one-shot HSE06 on r²SCAN+rVV10 orbitals and geometries gives a free-standing (111) film of 6 cation layers cut from monoclinic (P21/c) ZrO2 (bare, doped with 1 Ge for Zr per 49 Å² cell, dopants in the second cation layer) (remark: the same calculation in r2SCAN+rVV10 missed its lab check) a Ge segregation energy relative to the film center, negative when favorable of -0.404 eV per Ge.
r²SCAN on r²SCAN+rVV10 geometries gives a freestanding (111)-oriented Hf0.5Zr0.5O2 thin film 6 cation layers thick, cut from the ferroelectric orthorhombic Pca2_1 phase (polar axis c, Hf and Zr in alternate planes, with 1 × (OH⁻ added on the positive face and H⁺ added on the negative face), doped with 1 Ge for Hf per 45 Å² cell, dopants in the outermost cation layer at the polarization's negative face) (remark: the same calculation in r2SCAN+rVV10 missed its lab check; includes a lasting rearrangement of the host) a Ge segregation energy relative to the film center, negative when favorable of -0.643 eV per Ge.